Calculated properties

compound  system  theory  remark  stable charge state throughout the Ge band gap [e]
Ge dangling bond (backed by three O) with B in place of the Ge near the interface of GeO2 on Ge(001)  3.6 Å into the a-GeO2 from interface 2  HSE06  one site in one model; shallow levels aren't counted  0.00
interstitial H near the interface of pseudomorphic Ge on Si(001)  bonded to 2 Ge (charge +1) or 1 Ge (charge -1), 5.8 Å into Ge from interface 1  HSE06  one site in one model; shallow levels aren't counted  -1